DFT results

When germanium on the zirconium site next to an oxygen self-interstitial (Ge_Zr–O_i) in baddeleyite (ZrO2) (charge +2, at a 3-fold site of O, C1 symmetry, local vibrational mode: the 2nd highest of 2, mainly a stretch of O-O) is calculated with PBEsol at r2SCAN's lattice (remark: its lab check passed, but had no case like this; may lie within the host's longitudinal optical band), the wave number within the harmonic approximation is 818 cm⁻¹.